Simulation summary

We ran r2SCAN on Heusler TmAg₂In and found that its magnetic moment per atom is 0.4 Bohr magnetons per atom.

We ran PBEsol on AgCu₅Sn₂ (Pm) ((001)-plane biaxial strain: +1%) and found that its electronic density of states near the Fermi level (within about 0.2 eV) is 0.270 states/eV per atom.

When rock-salt cesium fluoride is calculated with WC, the direction-averaged hole mass mh (harmonic mean) is 1.935 m0.

We ran LDA on Pb₃Sn₂HgS₆ (P4mm) (at p = 0.5 GPa) and found that its electronic density of states near the Fermi level (within about 0.4 eV) is 0.198 states/eV per atom.

When PdPtGe (Pm) ((010)-plane biaxial strain: -1.6%) is calculated with PET-OMAD-S (machine-learned potential), the E_strain is 2.213 meV per atom and the mean biaxial stress (tension positive) is -1.700 GPa.

When Ba₃SrTe₄ (Pm3̄m) (uniaxial strain ε = +1% along [110]) is calculated with PBEsol, the conduction-band effective mass is 0.35 m0.

When TaSi2CGe2 (P3m1) is calculated with PBEsol, the volume per atom is 18 A^3/atom.

We ran PET-OMat-S (machine-learned potential) on Cu₂Bi (P6₃/mmc) (at p = 6 GPa) and found that its volume per atom is 17 A^3/atom.